Computed values

When antiperovskite Fe<sub>3</sub>RhN (space group Pm-3m) is calculated with DFT-r2SCAN, the theoretical density is 8.36 g/cm^3, the energy relative to the most stable decomposition products is 42 meV atom⁻¹, the atomization energy per atom is 4.98 eV atom⁻¹ and the total DOS at the Fermi energy is 0.61 per eV per atom. When tetragonal AgHg<sub>2</sub>InTe<sub>4</sub> (space group I-42m) is calculated with DFT-r2SCAN, the theoretical density is 6.77 g/cm^3, the energy relative to the most stable decomposition products is 0 meV atom⁻¹ and the atomization energy per atom is 2.20 eV atom⁻¹. When monoclinic SbO(PO<sub>4</sub>) (space group C2/c) is calculated with r²SCAN+rVV10, the theoretical density is 4.49 g/cm^3, the energy relative to the most stable decomposition products is -106 meV atom⁻¹ and the atomization energy per atom is 4.93 eV atom⁻¹. We ran DFT-r2SCAN on ZnCo3Fe8O16 (space group P-4m2) and found that its theoretical density is 5.30 g/cm^3, its energy relative to the most stable decomposition products is 36 meV atom⁻¹, its atomization energy per atom is 5.06 eV atom⁻¹ and its total DOS at the Fermi energy is 0.23 per eV per atom. When tetragonal Ag<sub>2</sub>CdGeTe<sub>4</sub> (space group I-4) is calculated with r²SCAN+rVV10, the theoretical density is 5.96 g/cm^3, the energy relative to the most stable decomposition products is 4 meV atom⁻¹ and the atomization energy per atom is 2.87 eV atom⁻¹. We ran r²SCAN+rVV10 on hexagonal CaNi<sub>3</sub>Ga<sub>2</sub> (space group P6/mmm) and found that its theoretical density is 6.72 g/cm^3, its energy relative to the most stable decomposition products is 12 meV atom⁻¹, its atomization energy per atom is 4.28 eV atom⁻¹ and its total DOS at the Fermi energy is 0.36 per eV per atom. When Sc10Ge3Sb3 (space group Amm2) is calculated with r²SCAN+rVV10, the theoretical density is 5.03 g/cm^3, the energy relative to the most stable decomposition products is 22 meV atom⁻¹, the atomization energy per atom is 4.87 eV atom⁻¹ and the total DOS at the Fermi energy is 0.69 per eV per atom. When K16Si8PoSe7S16 (space group Cm) is calculated with r²SCAN+rVV10, the theoretical density is 2.59 g/cm^3, the energy relative to the most stable decomposition products is 12 meV atom⁻¹ and the atomization energy per atom is 3.80 eV atom⁻¹. When CaY15Pt16P16 (space group Fmm2) is calculated with DFT-r2SCAN, the theoretical density is 9.05 g/cm^3, the energy relative to the most stable decomposition products is 3 meV atom⁻¹, the atomization energy per atom is 5.85 eV atom⁻¹ and the total DOS at the Fermi energy is 0.37 per eV per atom. When orthorhombic Gd<sub>2</sub>Te<sub>5</sub> (space group Cmcm) is calculated with DFT-r2SCAN, the theoretical density is 7.38 g/cm^3, the energy relative to the most stable decomposition products is 9 meV atom⁻¹, the atomization energy per atom is 3.97 eV atom⁻¹ and the total DOS at the Fermi energy is 0.17 per eV per atom. We ran DFT-r2SCAN on cubic antiperovskite Ba<sub>3</sub>SbN and found that its theoretical density is 5.43 g/cm^3, its energy relative to the most stable decomposition products is 60 meV atom⁻¹ and its atomization energy per atom is 3.72 eV atom⁻¹. We ran DFT-r2SCAN on monoclinic Tl<sub>2</sub>Sc<sub>3</sub>Te<sub>6</sub> (space group C2/m) and found that its theoretical density is 5.93 g/cm^3, its energy relative to the most stable decomposition products is 22 meV atom⁻¹, its atomization energy per atom is 3.81 eV atom⁻¹ and its total DOS at the Fermi energy is 0.29 per eV per atom.